DFT results

| compound | space group | system | theory | remark | classical electron capture barrier at charge -1 from the configuration coordinate diagram [eV] | Marcus electron-capture barrier, q = -1 [eV] |
|---|---|---|---|---|---|---|
| monoclinic HfO2 | P21/c | Ir on Hf's site, net spin 0 μB at charge -1 and 1 μB at charge -2 | DD-r2SCAN | a lower electronic state was found; one charge is never the lowest (negative U); one vibration describes it poorly; such barriers missed their lab check, and real ones can be far lower | 0.04 | 0.10 |